Ce$_{2}$YN$_{3}$ (space group Immm) was studied in r2SCAN meta-GGA, where its average Bader charge of Ce equals 1.78 e, its average Bader charge of Y equals 1.91 e and its average Bader charge of N equals -1.82 e.

C$_{12}$H$_{8}$Ag$_{2}$N$_{8}$O$_{6}$ (space group C2/c) was studied in r2SCAN+rVV10, where its average Bader charge of Ag equals 0.73 e, its average Bader charge of C equals 0.46 e, its average Bader charge of O equals -0.58 e, its average Bader charge of N equals -0.58 e and its average Bader charge of H equals 0.14 e.

Within r2SCAN meta-GGA, VPd$_{6}$Hg (space group P4/mmm) is found to have an average Bader charge of V of 1.33 e, an average Bader charge of Pd of -0.24 e and an average Bader charge of Hg of 0.10 e.

Within r2SCAN meta-GGA, MgZnGa (space group C2/m) is found to have an average Bader charge of Mg of 1.58 e, an average Bader charge of Zn of -0.67 e and an average Bader charge of Ga of -0.91 e.

Within r2SCAN meta-GGA, Sc$_{3}$CSe$_{2}$ (space group C2/m) is found to have an average Bader charge of Sc of 1.69 e, an average Bader charge of C of -2.27 e and an average Bader charge of Se of -1.40 e.

LiTmNiSn (space group F$\bar{4}$3m) was studied in r2SCAN meta-GGA, where its average Bader charge of Li equals 0.83 e, its average Bader charge of Tm equals 1.36 e, its average Bader charge of Ni equals -1.09 e and its average Bader charge of Sn equals -1.10 e.

Within r2SCAN meta-GGA, ordered CoIn$_{0.2}$Al$_{0.8}$ (space group P4/mmm) is found to have an average Bader charge of Co of -1.64 e, an average Bader charge of In of 0.29 e and an average Bader charge of Al of 1.97 e.

Within r2SCAN+rVV10, Cs3CaGe2Cl9 (space group P-3m1) is found to have an average Bader charge of Cs of 0.88 e, an average Bader charge of Ca of 1.57 e, an average Bader charge of Ge of 1.20 e and an average Bader charge of Cl of -0.74 e.

Y$_{2}$NiPdAl$_{4}$ (space group Amm2) was studied in r2SCAN meta-GGA, where its average Bader charge of Y equals 1.61 e, its average Bader charge of Ni equals -3.00 e, its average Bader charge of Pd equals -3.38 e and its average Bader charge of Al equals 0.79 e.

C18H13NO4 (space group P-1) was studied in r2SCAN+rVV10, where its average Bader charge of C equals 0.25 e, its average Bader charge of H equals 0.12 e, its average Bader charge of O equals -1.18 e and its average Bader charge of N equals -1.29 e.

Within r2SCAN meta-GGA, Ti$_{6}$Ga$_{2}$As (space group P$\bar{6}$2m) is found to have an average Bader charge of Ti of 0.94 e, an average Bader charge of Ga of -1.77 e and an average Bader charge of As of -2.12 e.

Within r2SCAN+rVV10, KSn$_{2}$P$_{2}$ (space group R$\bar{3}$m) is found to have an average Bader charge of K of 0.76 e, an average Bader charge of Sn of 0.67 e and an average Bader charge of P of -1.05 e.

Within r2SCAN+rVV10, Cm$_{2}$Cu$_{2}$I (space group P$\bar{6}$m2) is found to have a ⟨q$_{Bader}$⟩(Cm) of 1.28 e, an average Bader charge of Cu of -0.88 e and an average Bader charge of I of -0.81 e.

RbAgMnSe$_{2}$ (space group Cmme) was studied in r2SCAN+rVV10, where its average Bader charge of Rb equals 0.82 e, its average Bader charge of Ag equals 0.17 e, its average Bader charge of Mn equals 1.03 e and its average Bader charge of Se equals -1.01 e.

Within r2SCAN meta-GGA, La$_{2}$Zn$_{4}$InGa$_{3}$ (space group P$\bar{4}$m2) is found to have an average Bader charge of La of 1.46 e, an average Bader charge of Zn of -0.30 e, an average Bader charge of In of -0.19 e and an average Bader charge of Ga of -0.51 e.

Within r2SCAN meta-GGA, YNiRhIn (space group F-43m) is found to have an average Bader charge of Y of 1.62 e, an average Bader charge of Ni of -0.58 e, an average Bader charge of Rh of -1.19 e and an average Bader charge of In of 0.15 e.

Within r2SCAN meta-GGA, Ba$_{2}$Pd$_{6}$SnAs (space group R$\bar{3}$m) is found to have an average Bader charge of Ba of 1.35 e, an average Bader charge of Pd of -0.49 e, an average Bader charge of Sn of 0.40 e and an average Bader charge of As of -0.17 e.

C$_{10}$H$_{6}$N$_{8}$ (space group P2$_{1}$/c) was studied in r2SCAN+rVV10, where its average Bader charge of C equals 0.67 e, its average Bader charge of H equals 0.13 e and its average Bader charge of N equals -0.93 e.

Within r2SCAN meta-GGA, NbCoIrAl (space group F-43m) is found to have an average Bader charge of Nb of 1.33 e, an average Bader charge of Co of -0.41 e, an average Bader charge of Ir of -2.79 e and an average Bader charge of Al of 1.87 e.

Within r2SCAN meta-GGA, Sc$_{2}$NiZn$_{3}$ (space group R$\bar{3}$m) is found to have an average Bader charge of Sc of 1.47 e, an average Bader charge of Ni of -1.00 e and an average Bader charge of Zn of -0.65 e.

KGdCl$_{4}$ (space group P$\bar{1}$) was studied in r2SCAN+rVV10, where its average Bader charge of K equals 0.87 e, its average Bader charge of Gd equals 2.12 e and its average Bader charge of Cl equals -0.75 e.

Within r2SCAN meta-GGA, CeRhIn (space group P$\bar{6}$2m) is found to have an average Bader charge of Ce of 1.38 e, an average Bader charge of Rh of -1.33 e and an average Bader charge of In of -0.05 e.

Within r2SCAN meta-GGA, Ni$_{4}$GaSn (space group Pmc2$_{1}$) is found to have an average Bader charge of Ni of -0.21 e, an average Bader charge of Ga of 0.36 e and an average Bader charge of Sn of 0.46 e.

Within r2SCAN+rVV10, silver tetraiodomercurate(II) (Ag$_{2}$HgI$_{4}$) (space group P$\bar{4}$2m) is found to have an average Bader charge of Ag of 0.33 e, an average Bader charge of Hg of 0.45 e and an average Bader charge of I of -0.27 e.

Y6In2Al (space group P-62m) was studied in r2SCAN meta-GGA, where its average Bader charge of Y equals 1.22 e, its average Bader charge of In equals -2.33 e and its average Bader charge of Al equals -2.67 e.

CoNiRh (space group P2$_{1}$/m) was studied in r2SCAN meta-GGA, where its average Bader charge of Co equals 0.24 e, its average Bader charge of Ni equals 0.07 e and its average Bader charge of Rh equals -0.31 e.

Ca$_{8}$Cu$_{2}$Ga (space group Cm) was studied in r2SCAN meta-GGA, where its average Bader charge of Ca equals 1.09 e, its average Bader charge of Cu equals -2.92 e and its average Bader charge of Ga equals -2.89 e.

Within r2SCAN meta-GGA, Ba$_{2}$Pd$_{4}$InSn$_{3}$ (space group P$\bar{4}$m2) is found to have an average Bader charge of Ba of 1.29 e, an average Bader charge of Pd of -0.83 e, an average Bader charge of In of 0.30 e and an average Bader charge of Sn of 0.15 e.

Within r2SCAN+rVV10, HgSbAs (space group P3m1) is found to have an average Bader charge of Hg of -0.04 e, an average Bader charge of Sb of 0.40 e and an average Bader charge of As of -0.36 e.

Within r2SCAN+U, K$_{2}$Co(NO$_{2}$)$_{2}$Cl$_{2}$ (space group P$\bar{1}$) is found to have an average Bader charge of K of 0.88 e, an average Bader charge of Co of 1.38 e, an average Bader charge of N of 0.46 e, an average Bader charge of Cl of -0.76 e and an average Bader charge of O of -0.63 e.

Within r2SCAN+rVV10, Th$_{6}$Si$_{2}$PTe$_{3}$ (space group C2/m) is found to have an average Bader charge of Th of 1.67 e, an average Bader charge of Si of -2.02 e, an average Bader charge of P of -2.05 e and an average Bader charge of Te of -1.31 e.

HfNi$_{4}$Zn$_{8}$ (space group I4/mmm) was studied in r2SCAN meta-GGA, where its average Bader charge of Hf equals 1.63 e, its average Bader charge of Ni equals -0.43 e and its average Bader charge of Zn equals 0.01 e.